Simulation summary

## Cs₂Mg₂Zn₆As₃P₃ (space group Fmm2, #42), Fmm2 chemical order, 47% hetero-pairs
r2SCAN results
formation enthalpy: -0.51 eV/atom

## WSb₄ (space group C2/c, #15)
HSE06 results
remark: doubtful: it includes the strain energy of another functional's geometry
formation enthalpy: 0.30 eV/atom

## PtTeSe (space group Pmn2₁, #31)
PET-OMat-S (machine-learned potential) results
formation enthalpy: -0.23 eV/atom

## Zr₂Rh₄NiIr (space group Cmmm, #65)
MACE-MPA-0 (machine-learned potential) results
formation enthalpy: -0.67 eV/atom